[PBEsol ΔSCF on r²SCAN+rVV10 geometries] bare GaAs(110), surface As atom (bonded to 3 Ga, and to Cl of the adsorbate; 0.4 Å below the adsorbate-free surface's top heavy atom) beside reacted Cl2 (split into Cl (on As) and Cl (on Ga)), coverage 0.74 per nm² (remark: its lab check passed, but had no case like this; other products may be lower): E_B(As 3d5/2) − E_B(substrate As 3d5/2) = 1.07 eV